1. L12 VPt3, substitutional manganese impurity at the platinum site, 1 in every 24 substituted: PBEsol (remark: doubtful) density of states within about 0.4 eV of the Fermi level 0.995 states/eV per atom, spin polarisation near the Fermi level 63.73 %, net spin moment of the cell 6.883 μB, largest spin moment on one atom 2.968 μB
2. Pd2AuZn6 intermetallic [P-62m]: PET-OMAD-S (machine-learned potential) bulk modulus 119 GPa
3. LaY2In intermetallic [I-4m2], (100) facet, 7.1 Å thick layer: PBEsol surface energy 1.02 J/m²
4. Sb4Sc3BiSe6Te6 [Pm]: PET-OMAD-S+D3(BJ) (machine-learned potential) shear modulus (Hill average) 27.29 GPa, Young's modulus (Hill average) 69.10 GPa, highest zone-centre vibration of the computed cell 258.7 cm⁻¹, energy of mixing from Sb2Sc2Se3Te3 and Sb2Bi2Se3Te3 in the R3m structure 17.82 meV/atom, Poisson's ratio (Hill average) 0.266